First-principles data

Compound & Case & Theory & Remark & Result \\
\hline
AlGaAs$_2$(110) with a Cu overlayer & - & r²SCAN with HSE06 band edges & this method failed a lab check: a barrier's change between two contacts on one III–V crystal; this method failed a lab check: a barrier's change between two nitrides or other such compounds on Si or Ge & φ$_{Bn}$ 0.85 eV; φ$_{Bp}$ 0.89 eV \\
3C-SiC(110) with an ErS overlayer & - & r²SCAN with HSE06 band edges & this method failed its lab check; 4f levels left out & φ$_{Bn}$ 0.66 eV; φ$_{Bp}$ 1.56 eV \\
S_Si at the MoSi$_2$(110)/Si(001) interface & at a coverage of 1.12 × 10¹⁴ atoms cm⁻² & HSE06 & a lone dopant may differ; an idealized interface; the same calculation in r2SCAN failed its lab check & Schottky barrier height for electrons 0.40 eV; Schottky barrier height for holes 0.75 eV \\
BAs(110) with a CoSi$_2$ overlayer & - & r²SCAN with HSE06 band edges & this method failed a lab check: a barrier's change between two contacts on one III–V crystal; this method failed a lab check: a barrier's change between two nitrides or other such compounds on Si or Ge & φ$_{Bn}$ 1.44 eV; φ$_{Bp}$ 0.32 eV \\
AlGaN$_2$(0001) with a Fe$_3$Ge overlayer & - & r²SCAN with HSE06 band edges & this method failed its lab check & φ$_{Bn}$ 1.94 eV; φ$_{Bp}$ 2.24 eV \\
O-terminated diamond(110) with a Nb$_3$Ga$_2$ overlayer & - & r²SCAN with HSE06 band edges & this method failed its lab check & φ$_{Bn}$ 3.21 eV; φ$_{Bp}$ 2.08 eV \\
hexagonal C(0001)/monoclinic TiS$_3$(001) & - & r²SCAN+rVV10 with HSE06 band edges & this method failed a lab check: a barrier's change between two metals on one substrate & φ$_{Bn}$ 0.34 eV; φ$_{Bp}$ 0.75 eV \\
ZnTe(110) with a CaSi overlayer & - & r²SCAN with HSE06 band edges & this method failed a lab check: a barrier's change between two contacts on one III–V crystal; this method failed a lab check: a barrier's change between two nitrides or other such compounds on Si or Ge & φ$_{Bn}$ 0.45 eV; φ$_{Bp}$ 1.51 eV \\
cubic TiC(100)/tetragonal La$_2$O$_2$Te(103) & - & r²SCAN+rVV10 with HSE06 band edges & this method failed a lab check: a barrier's change between two metals on one substrate & φ$_{Bn}$ 2.12 eV; φ$_{Bp}$ 0.49 eV \\
ZnO(10-10) with a PdIn overlayer & - & r²SCAN with HSE06 band edges & this method failed its lab check & φ$_{Bn}$ 0.06 eV; φ$_{Bp}$ 2.44 eV \\
film of a-Ga$_{0.9}$Ti$_{0.1}$O$_{1.55}$ on GaN & - & r²SCAN with hybrid band edges & a learned potential made the glass; this method failed a lab check: barrier for electrons & electron barrier height 0.555 eV \\
Ni(001) on top of MgTiO$_3$(10−14) (ilmenite type) & - & r²SCAN+rVV10 with HSE06 band edges & - & φ$_{Bn}$ 1.21 eV \\
α2-Ti$_3$Al(0001)/cubic Mg$_3$NF$_3$(100) & - & r²SCAN+rVV10 with HSE06 band edges & this method failed a lab check: a barrier's change between two metals on one substrate & φ$_{Bn}$ 1.86 eV; φ$_{Bp}$ 3.62 eV \\
β-Ga$_2$O$_3$(100) with a TaPd$_3$ overlayer & - & r²SCAN with HSE06 band edges & this method failed its lab check & φ$_{Bn}$ 0.62 eV; φ$_{Bp}$ 3.56 eV \\
film of a-Si$_{0.8}$B$_{0.2}$O$_{1.9}$ on GaN & - & r²SCAN with hybrid band edges & a learned potential made the glass; this method failed a lab check: barrier for electrons & electron barrier height 4.207 eV \\
film of a-Dy$_{0.8}$Si$_{0.2}$O$_{1.6}$ on InP & - & r²SCAN with hybrid band edges & a learned potential made the glass; this method failed its lab check; 4f levels left out & electron barrier height 2.626 eV; hole barrier height 2.166 eV \\